When substitutional Si at the Al site in an amorphous Al$_{2}$O$_{3}$ stack between TiN(001) electrodes (3.0 Å from the electrode's outer plane at interface 1, at a site bonded to 4 O, 8.6×10¹³ per cm²) is calculated with LAK (remark: one site in one model), the electron transfer to the electrode from the defect (QTAIM/Bader), number of electrons is -0.71 and the silicon Bader charge is 1.81 e.
We ran r2SCAN meta-GGA on an In atom (bonded to 5 O; 2.68 Å from the defect) at an O vacancy holding two H (charge +2; as one H on metal and a hydroxyl; the missing O was bonded to 4 In; nearest metals In at 2.1 Å, In at 2.2 Å, In at 2.7 Å, In at 3.1 Å and In at 3.5 Å) in amorphous indium zinc oxide with an atomic In:Zn ratio of 2:1 (remark: such values missed their lab check, which had only other elements; a learned potential made the glass) and found that its QCC C_Q for In-115 is 251 MHz and its electric field gradient asymmetry parameter is 0.84.
We ran rev-vdW-DF2//r2SCAN+rVV10 on the reaction SiH3Cl(g) → SiH2Cl* + H* (dissociative adsorption; SiH2Cl goes to the Ge atom and H to the Si atom) at neighbouring atoms of two dimers in one row (bare Si and bare Ge) on clean Si(001)-2×1 (2.36 nm² cell) (remark: not checked against measurements; a state with two lone dangling bonds may have a lower, spin-polarized form) and found that its energy of the product relative to the separated reactants is -1.39 eV.
When C$_{2}$H$_{6}$ on Al-terminated θ-CuAl$_{2}$(001) is calculated with detailed balance with unit sticking on optB88-vdW//rev-vdW-DF2 (remark: the same calculation in rev-vdW-DF2 missed its lab check on binding energies), the log10 of the desorption rate constant in s⁻¹ at 200 °C is 11.3, the log10 of the desorption rate constant in s⁻¹ at 300 °C is 11.6 and the log10 of the desorption rate constant in s⁻¹ at 400 °C is 11.8.
When OH on the TiN(111) surface passivated by 1 ML of oxygen in the next nitrogen lattice sites, a third of it O-H groups and the rest bare O (coverage 1.08 per nm², intact) is calculated with r2SCAN+rVV10 (remark: an idealized termination; at best metastable, as a reacted form is lower in r2SCAN+rVV10; a bond of the surface opens), the length of the shortest adsorbate-to-surface O-Ti bond is 1.81 Å and the largest adsorption-induced change in O-H bond length is -0.012 Å.
We ran BEEF-vdW on rev-vdW-DF2 geometries on an ordered monolayer of the phosphonic acid C8H19O3P (R-PO(OH)2 → RPO3H* + ½ H2, R = octyl) on clean copper (111) surface (3.64 molecules per nm², 1 per cell) (remark: this kind of calculation missed its lab check; such changes were mostly too negative) and found that its overlayer-induced change in work function ΔW is -0.83 eV.
When Ga on In's site in wurtzite InN (P63mc) (neutral, 1e20 defects/cm³, averaged over directions) is calculated with HSE06 (partly with r2SCAN force constants) + T-matrix and Boltzmann transport (remark: the same calculation in r2SCAN missed its lab check), the LTC at 300 K with the defect modelled solely by its mass difference ΔM is 96.5 W/(m K) and the κ$_{lat}$ at 300 K with the defect modeled as a pure force-constant perturbation is 109 W/(m K).
We ran r2SCAN on HSE06 geometries on interstitial Ga in β-Ga2O3 (C2/m) (charge +2, spin 1/2, about Cs symmetry, nucleus: O with 3 Ga at 1.82 to 1.84 Å, 1.82 Å from the atom with the most spin) (remark: this charge is never the stable one; in a test radical the isotropic part was over 25% off the all-electron value) and found that its isotropic hyperfine interaction with the oxygen-17 nucleus is -86.0 MHz and its uniaxial hyperfine constant b of the oxygen-17 nucleus (A∥ = a + 2b) is -7.71 MHz.
When one Ir adatom on unsupported monolayer graphene bearing a divacancy in the 555-777 configuration (where it lands) is calculated with r2SCAN+rVV10, the net atomic charge of Ir from Bader analysis is 0.24 e, the local magnetic moment on the Ir atom from Hirshfeld partitioning is 0.49 μ_B, the net spin magnetization is 1 μ_B and the closest Ir–C distance is 1.98 Å.
When Ir$_\text{i}$ in alpha-quartz silicon dioxide (P3$_{2}$21) (net spin 0 μB at charge -1 and 1 μB at charge -2, in a metastable form at charge -2) is calculated with DD-r2SCAN (remark: one vibration describes it poorly; the carrier changes its orbital on the way; such barriers missed their lab check, and real ones can be far lower), the classical barrier for electron capture at charge state -1 (configuration-coordinate diagram) is 0.70 eV.
We ran PBE0-D3(BJ)/SMD//B3LYP-D4 on Si-H oxidation of SiHF$_{2}$-H by HO$_{2}$⁻(aq) (3 further explicit waters, etchant at 1 mol/L, multistep oxidation) (remark: this method missed its lab check; in ωB97M-V/SMD it lies below a neighboring minimum, so is no barrier from that side) and found that its ΔG(separated reactants → TS2) at 25 °C with 2 H transfers in TS2 is -1.9 kJ mol⁻¹.
We ran PBE0-D3(BJ) on gaseous WHBr3 and found that its energy of the broken-symmetry singlet relative to the triplet is 34.1 kJ mol⁻¹.
We ran r2SCAN meta-GGA on Zr$_{5}$Sn$_{3}$C (P6$_{3}$/mcm) (r2SCAN structure) and found that its Fermi velocity averaged over the Fermi surface is 3.08 ×10⁵ m/s.
When the aqueous cleavage of the Si-N bond of Si(CH2SiH3)(OH)2-NHSiH3 (a cluster model of SiCN) by HF (3 further explicit waters, etchant at 1 mol/L, associative path) is calculated with PBE0-D3(BJ)/SMD//B3LYP-D4 (remark: this method missed its lab check), the ΔG of the reactant complex vs. separated reactants (25 °C) is 23.4 kJ mol⁻¹, the Gibbs free energy of the first transition state (Si-F bond formation) relative to the separated reactants at 25 °C is 55.2 kJ mol⁻¹, the free energy ΔG of the reaction intermediate referenced to infinitely separated reactants (adduct, 25 °C) is -0.9 kJ mol⁻¹, the G$_{rel}$(TS2) at 25 °C (Si–N bond rupture, isolated reactants = 0) is 2.8 kJ mol⁻¹ and the Gibbs free energy of the product complex relative to the separated reactants at 25 °C is -37.7 kJ mol⁻¹.
We ran HSE06 hybrid DFT on Cu_W defect in a free-standing 2H-WS$_{2}$ monolayer (remark: such values missed their lab check) and found that its (0/+) charge transition level above the VBM is 0.37 eV, its donor ionization energy (0/+) is 1.99 eV, its absolute (+1/0) transition level (vacuum level = 0) is -5.75 eV, its acceptor ionization energy (−/0) is 1.35 eV, its (−/0) charge transition level below the CBM is 1.02 eV and its absolute (0/-1) transition level (vacuum level = 0) is -4.77 eV.
We ran HSE06 (partly with r2SCAN force constants) + T-matrix and Boltzmann transport on Ti$_\text{Ge}$ in germanium (neutral, 1e20 defects/cm³) (remark: the same calculation in r2SCAN missed its lab check; from a small supercell, whose images affect the defect strongly) and found that its phonon thermal conductivity k$_{ph}$ at 300 K for a Casimir length of 20 nm is 6.78 W/(m K), its phonon thermal conductivity k$_{ph}$ at 300 K for a Casimir length of 100 nm is 12.6 W/(m K) and its phonon thermal conductivity k$_{ph}$ at 300 K for a Casimir length of 1000 nm is 20.4 W/(m K).
We ran r2SCAN meta-GGA on (Mg, Ta)-codoped w-AlN with Mg on 4.17% and Ta on 2.08% of cation sites (stress-free, one quasi-random Al45Mg2TaN48 cell) (remark: the same calculation in r2SCAN+rVV10 missed its lab check) and found that its thickness-extensional coupling factor squared, k_t² is 7.5 %.
We ran PBEsol at r2SCAN's lattice on the V$_\text{C}$–B$_\text{Si}$ pair in 4H-silicon carbide (P6$_{3}$mc) (4H polytype, charge -1, C1 symmetry, local vibrational mode: the highest of 2, mostly of atoms other than the defect's B, in a phonon gap) (remark: its lab check passed, but had no case like this) and found that its ω$_{harm}$ is 699 cm⁻¹.
When the reaction Ru(C2H5)Cp(CO)2* → Ru(CH3CH)Cp(CO)2* + H* on Ru(0001) precovered with 1.9 (Cp) per nm² (1.59 nm² cell) is calculated with RPBE//rev-vdW-DF2 (remark: the reactant is unbound in this method, so this means little), the activation energy from the adsorbed reactant is 0.70 eV.
We ran PBE0-D3(BJ)/SMD//B3LYP-D4 on F⁻ attack on the germanium model cluster Ge(GeH$_{3}$)F$_{2}$-GeH$_{3}$ with Ge–Ge bond rupture in aqueous solution (3 further explicit waters, etchant at 1 mol/L, associative path) (remark: this method missed its lab check; no saddle was found, so a constrained structure stands in for it) and found that its Gibbs free energy of the first transition state (Ge-F bond formation) relative to the separated reactants at 25 °C is 36.2 kJ mol⁻¹.
We ran r2SCAN-D4/SMD//B3LYP-D4 on the breaking of the In-O bond in [In(OH)$_{3}$-OSi(OH)$_{3}$]⁻ (a model cluster for indium silicate) by HF in aqueous solution (3 further explicit waters, etchant at 1 mol/L, a path on which the metal first binds the new group) (remark: this method missed its lab check; includes the metal's uptake of water; the metal may hold too few waters; forms with a further bridge, which can be much lower, were left out) and found that its ΔG of the reactant complex vs. separated reactants (25 °C) is -37.3 kJ mol⁻¹, its Gibbs free energy of the first transition state (In-F bond formation) relative to the separated reactants at 25 °C is -10.2 kJ mol⁻¹, its ΔG for forming the first intermediate, with the bond unbroken and a new non-water ligand on the metal, from the separate reactants at 25 °C is -46.0 kJ mol⁻¹, its ΔG(separated reactants → TS2) at 25 °C with 2 H transfers in TS2 is -18.3 kJ mol⁻¹, its Gibbs free energy of the second intermediate (bond intact, new non-water ligand on the metal) relative to the separated reactants at 25 °C is -28.1 kJ mol⁻¹ and its Gibbs free energy of TS3 (In-O bond cleavage) relative to the separated reactants at 25 °C is -12.5 kJ mol⁻¹.
When P$_\text{i}$ in gamma-indium monoselenide (R3m) is calculated with r2SCAN+rVV10 (remark: the spin is unsure; a lower state may be missing), the number of unpaired electrons in the +1 charge state is 0.0, the number of unpaired electrons in the 0 charge state is 1, the number of unpaired electrons in the -1 charge state is 0.0 and the m$_{loc}$(P), q = 0, PAW-sphere projection is 0.30 μ_B.
When the reaction HCN* → CN* + H* on Ni/Si-terminated NiSi(111) is calculated with r2SCAN+rVV10//rev-vdW-DF2 (remark: the same calculation in rev-vdW-DF2 missed its lab check), the activation energy from the adsorbed reactant is 1.41 eV and the energy of the activated complex relative to the reactant in the gas phase is -1.00 eV.
When the gas-phase reaction TaI2 → TaI + I is calculated with a collision-limit estimate on ωB97M(2)//PBE0-D3(BJ) (remark: not checked against measurements; a ground state's spin is unsure; spin-orbit coupling is treated only roughly), the log10 of the upper limit to the high-pressure-limit rate constant (s⁻¹) at 200 °C is -28.3, the log10 of the upper limit to the high-pressure-limit rate constant (s⁻¹) at 300 °C is -20.5 and the log10 of the upper limit to the high-pressure-limit rate constant (s⁻¹) at 400 °C is -15.1.
When the gas-phase dissociation MgI → Mg + I is calculated with r2SCAN-D4//ωB97X-D3(BJ) (remark: not checked against measurements), the bond dissociation energy (BDE) at 0 K is 2.23 eV.
When perovskite-structured CaHfO$_{3}$ ((111) film at -2% biaxial strain, space group P21/c, pseudocubic axes a ≤ b ≤ c, single domain at 0 K and fixed strain) is calculated with DFT-LDA (remark: not checked against measurements), the lowest principal value of the static dielectric constant κ is 22.2, the principal static dielectric constant ε$_{2}$ (ε$_{1}$ ≤ ε$_{2}$ ≤ ε$_{3}$) is 22.8 and the largest principal component of the total (electronic + ionic) static dielectric tensor is 33.8.
We ran r2SCAN-D4//ωB97X-D3(BJ) on the gas-phase dissociative ionization e⁻ + InH2(tBu) → InH(tBu)⁺ + H + 2 e⁻ (remark: not checked against measurements) and found that its thermochemical reaction threshold ΔE(0 K) is 8.88 eV.
We ran LDA on rescaled PBEsol geometries on the [011]-oriented step edge on the aluminum-terminated (100) face of ruthenium aluminide (Pm-3m) (unreconstructed, one layer high, from the vicinal (3 -1 1) surface with terraces 6.3 Å wide, lowest-energy edge termination in PBEsol at midway chemical potentials, whose least coordinated atom is Al with 6 neighbours, stoichiometric) (remark: such dipoles came out smaller than the few measured ones) and found that its step dipole moment per repeat unit (positive when it reduces the work function) is -0.675 D.
We ran HISS on the N$_{2}$ interstitial in amorphous InGaZnO$_{4}$ with a low mass density of 5.53 g cm⁻³ (at a site beside a void where it rests at charge 0 as an N2 molecule, with N bonded to no metal, and N bonded to no metal, Fermi level at the conduction band minimum, against N2 gas) (remark: a learned potential made the glass; not checked against measurements; without dispersion; one site in one model) and found that its formation energy at charge 0 is 1.25 eV.
We ran transition-state theory on rev-vdW-DF2//r2SCAN+rVV10 on the etch step *HfF5 + *O + HF(g) + HF(g) → *HfF5-F + *O-H + HF(g) (HF splitting its H-F bond over HfF5 and O, with a second HF as the proton's relay) on non-crystalline HfO$_{2}$ with 6.7 F atoms per square nanometre (at a site where one Hf atom starts bonded to F at 1.89, F at 2.06, F at 2.09, F at 2.15, F at 2.16, O at 1.96 Å, 1.19 nm² cell) (remark: not checked against measurements; one patch of a glass that a learned potential made; one site of one small amorphous model; the barrier may be largely the molecule's release from another site; the products lie above the transition state; the surface is metastable, as it has a lower form) and found that its base-10 logarithm of the forward rate constant in s⁻¹ at 25 °C, with the adsorbed state as the initial state is 5.0, its base-10 logarithm of the forward rate constant in s⁻¹ at 250 °C, with the adsorbed state as the initial state is 8.6 and its base-10 logarithm of the forward rate constant in s⁻¹ at 600 °C, with the adsorbed state as the initial state is 10.6.
We ran BEEF-vdW on rescaled rev-vdW-DF2 geometries on Ta in place of one Si atom 3.0 Å below the Si-terminated NiSi2(111) surface (remark: the same calculation in rev-vdW-DF2 missed its lab check on pure metals) and found that its substitutional formation energy E$_{form}$ (Ta supplied by solid tantalum, Si removed to solid silicon) is 0.57 eV and its energy change on moving the impurity to this site from an equivalent site 4.6 Å below the surface is -0.24 eV.
When Ni$_\text{i}$ in zinc(II) selenide (with the pure elements as reservoirs) is calculated with HSE06 hybrid DFT (remark: a lower state may be missing; a hybrid suits this metal reservoir poorly; not checked against measurements), the defect formation energy with E$_{F}$ halfway between the VBM and CBM is 1.19 eV, the energetically most favorable charge state, Fermi level halfway between VBM and CBM is 1 e, the defect formation energy at the valence band maximum (q = +2) is -0.28 eV, the defect formation energy at the valence band maximum (q = +1) is -0.02 eV and the defect formation energy at the valence band maximum (q = 0) is 1.86 eV.